Calculated properties

| Crystal | Case | Functional | Remark | Result |
|---|---|---|---|---|
| Mo solute atom at the Σ3 (112) symmetric tilt grain boundary about [1-10] in fcc Ir | Ir substitutional site, 3.7 Å off the boundary plane, 1 solute/0.72 nm² | r²SCAN | this method missed its lab check | segregation energy from a substitutional site in bulk Ir (negative if bound) 0.16 eV |
| interfacial O in the Ir(111)/N-TaN(0001) coincidence interface (N-terminated TaN, WC structure type) | most stable interstitial site that displaces no host atom, one solute atom per 1.02 nm², matched at 16:13 surface cells, rotated by 13.9°, TaN strained by 2.7% and 2.7% | r²SCAN | not checked against measurements; an idealized interface, with no sites tried inside the TaN | segregation energy from a substitutional site in bulk Ir (negative if bound) -2.21 eV |
| interfacial W at coincident Ir(111)/w-AlN(000-1) (N-terminated) | solute at the most open of the Ir sites, 0.77 nm² of interface per solute, matching 4:3 surface unit cells, rotated 30°, AlN at 1% and 1% strain | r²SCAN | not checked against measurements; an idealized interface, with no sites tried inside the AlN | segregation energy from a substitutional site in bulk Ir (negative if bound) 0.25 eV |
| manganese at the coincidence-lattice interface of iridium (111) with the aluminum-terminated (0001) face of α-phase Al2O3 | 1 solute per 0.77 nm², 3:1 surface unit cell match, twist angle 30°, Al2O3 strain -1.1% and -1.1% | GGA-PBEsol | not checked against measurements; an idealized interface, with no sites tried inside the Al2O3; the cell's two interfaces act on each other across the thin layer | segregation energy from a substitutional site in bulk Ir (negative if bound) (most stable site) -0.32 eV |
| Zr at the coincidence interface of Ir(111) with β-Si3N4(0001) | one solute atom per 1.60 nm², matched at 25:3 surface cells, rotated by 30°, Si3N4 strained by 3.2% and 3.2% | r²SCAN | not checked against measurements; an idealized interface, with no sites tried inside the Si3N4 | segregation energy from a substitutional site in bulk Ir (negative if bound) (most stable site) -2.01 eV |